We ran r2SCAN+rVV10 on CsCuO(110) with a FeAs₂(010) overlayer and found that its work of interfacial separation is 0.38 J m-2, its closest atomic contact across the interface is 3.59 Å and its interface dipole is 3.06 eV.

We ran r2SCAN+rVV10 on NbSe₃(101̄) with an AuZn(100) overlayer and found that its work of interfacial separation is 0.85 J m-2, its closest atomic contact across the interface is 2.41 Å and its work function difference (AuZn minus NbSe₃) is -0.24 eV.

When Ti₂N(111) with an AuSn(101̄0) overlayer is calculated with r2SCAN+rVV10, the work of interfacial separation is 2.76 J m-2, the closest atomic contact across the interface is 2.69 Å and the work function difference (AuSn minus Ti₂N) is 0.00 eV.

When Pm-3m ScPt(110) on I4/mcm Hf2Si(211) is calculated with r2SCAN+rVV10, the work of interfacial separation is 3.13 J m-2, the closest atomic contact across the interface is 2.44 Å and the work function difference (ScPt minus Hf₂Si) is -0.52 eV.